{"formula": "exchange reaction AlH2(C2H5)(g) + SiH4(g) → AlH3(g) + SiH3CH2CH3(g)", "xc": "CCSD(T)//ωB97X-D3(BJ)", "remark": "not checked against measurements", "H(TS) − H(separated reactants) at 298 K on the singlet (S = 0) surface [kJ mol⁻¹]": 88.9}
{"formula": "gas-phase abstraction Ti(N(CH3)2)3Cp + CH3 → Ti(CH3NCH2)(N(CH3)2)2Cp + CH4", "xc": "ωB97M-V//ωB97X-D3(BJ)", "remark": "this method missed its lab check on activation energies", "doublet TS enthalpy relative to isolated reactants (T = 298 K) [kJ mol⁻¹]": 28.2}